First-principles data

Crystal, Space group, System, Theory, Remark, a_iso(¹¹⁹Sn) [MHz], ¹¹⁹Sn dipolar hyperfine coupling T (A∥ = a_iso + 2T) [MHz]
rutile SnO2, P4_2/mnm, "substitutional Cd on the Sn site, charge +1, spin 3/2, about C1 symmetry, nucleus: Sn with 6 O at 1.99 to 2.11 Å, 2.11 Å from the atom with the most spin", PBEsol on HSE06 geometries, another electronic state than HSE06's; the isotropic part lacks core polarization, 56.4, 0.52